BEEF-vdW predicts that a (110) thin film of CuIr (~8 Å thick ({110} of the parent tetragonal lattice), outermost Cu replaced by Ru) has an E_vac − EF of 5.60 eV.
DFT (PBEsol) predicts that a (100)-oriented tetragonal FeTi4 surface in I4/m (slab thickness = 10.6 Å) has an E_vac − EF of 3.77 eV.